Compound  Symmetry  Theory  Result
triclinic intermetallic TiPd4Au5  No. 2  r²SCAN  ħω_p 3.41 eV; rms Fermi velocity ⟨v_F²⟩^(1/2) 3.71 ×10⁵ m/s; ρ0λ product 17.7 ×10⁻¹⁶ Ω m²; smallest intraband plasma frequency 2.74 eV; ħω_p (max) 4.07 eV; figure of merit ρλ along the optimal transport axis 13.1 ×10⁻¹⁶ Ω m²
monoclinic C19H15ClN4O  No. 9  r²SCAN+rVV10  energy separation between the two highest valence bands 0.02 eV
trigonal NiTlAsBr6  No. 149  r²SCAN+U+rVV10  distance between the nearest nickel and bromine atoms 2.56 Å; distance between the nearest arsenic and bromine atoms 2.65 Å; distance between the nearest thallium and bromine atoms 3.23 Å
C16H13ClO2S  P-1  r²SCAN+rVV10  Vzz at the S nucleus -19.4 ×10²¹ V/m²; electric field gradient asymmetry η at the sulfur nucleus 0.21; magnitude of e²qQ/h at the S site 32.5 MHz; highest nuclear quadrupole resonance frequency of sulfur 16.4 MHz; Vzz at the Cl nucleus 34.7 ×10²¹ V/m²; electric field gradient asymmetry η at the chlorine nucleus 0.10
Mg14MnBi  Amm2  r²SCAN  average atomic basin volume of magnesium from Bader analysis 17.5 Å^3; average atomic basin volume of manganese from Bader analysis 49.4 Å^3; average atomic basin volume of bismuth from Bader analysis 47.5 Å^3
monoclinic Sr6GaN2 (strontium gallium nitride)  No. 12  r²SCAN+rVV10  C44 22.1 GPa; C55 19.6 GPa; C66 22.2 GPa; C15 9.3 GPa; C25 0.8 GPa; C35 -10.5 GPa
α-cadmium sulfate  No. 31  HSE06  computed minimum direct energy gap 5.57 eV; computed fundamental gap including spin–orbit effects 5.26 eV
orthorhombic heptachromium tricarbide  -  r²SCAN  fractional change in magnetic moment per fractional change in volume 14.0; bulk modulus 200 GPa